r²SCAN+U gives Cu2Ni2CoO5 in C2/m a largest atom-resolved magnetic moment of 2.54 μ_B, a μ0M of 0.00 T and an energy change from FM to the most stable non-FM ordering of -65 meV per magnetic atom.
HSE06 hybrid DFT gives Na6VO5Br in F-43m a computed Eg of 4.12 eV.